Task: estimate the LDA result for orthorhombic ordered Si0.5Ge0.5O2 (space group Cmmm).
Answer: lowest optical phonon at the zone centre (negative if imaginary) 182.7 cm⁻¹

Q: What does GFN1-xTB (tight binding) give for trigonal ordered Si0.5Ge0.5 (space group P3m1)?
A: The lowest optical phonon at the zone centre (negative if imaginary) is 47.68 cm⁻¹.

Q: What does CHGNet 0.3.0 (machine-learned potential) give for cubic LiZnN (space group F-43m) ((110) in-plane biaxial strain of -0.8%)?
A: The lowest optical phonon at the zone centre (negative if imaginary) is 252.9 cm⁻¹.

Task: estimate the PET-OMAD-S (machine-learned potential) result for trigonal GaAl2BN4 (space group P3m1).
Answer: lowest optical phonon at the zone centre (negative if imaginary) 125.6 cm⁻¹

Task: estimate the MACE-MPA-0 (machine-learned potential) result for hexagonal Ti2Cr2AlN3 (space group P63mc).
Answer: lowest optical phonon at the zone centre (negative if imaginary) 58.92 cm⁻¹

Q: What does GGA-PBEsol give for trigonal ordered GaP0.5As0.5 (space group P3m1) ((0001) in-plane biaxial strain of +1.5%)?
A: The lowest optical phonon at the zone centre (negative if imaginary) is 64.85 cm⁻¹.

Q: What does PET-MAD-S 1.6 (machine-learned potential) give for KCo2In9 (space group P6/mmm) (at 2 GPa)?
A: The lowest optical phonon at the zone centre (negative if imaginary) is 18.63 cm⁻¹.

Task: estimate the PET-OMat-S (machine-learned potential) result for orthorhombic In4PNSb2 (space group Pmm2).
Answer: lowest optical phonon at the zone centre (negative if imaginary) 32.17 cm⁻¹